According to r²SCAN+rVV10, Ba$_{3}$Ca$_{2}$Bi$_{4}$ (C2/m) has a Drude plasma energy ħΩ_p of 1.05 eV, a v$_{F}$,rms of 2.67 ×10⁵ m/s, a resistivity–mean free path product (ρλ) of 144 ×10⁻¹⁶ Ω m², a plasma frequency along the direction where it is lowest of 0.38 eV, a largest intraband plasma frequency of 1.55 eV and a figure of merit ρλ along the optimal transport axis of 77.4 ×10⁻¹⁶ Ω m².

At the r2SCAN level, CoZn$_{4}$ (I4/m) shows an interband ε$_{2}$ at 3 eV of 20 and an interband ε$_{2}$ at 5 eV of 7.3.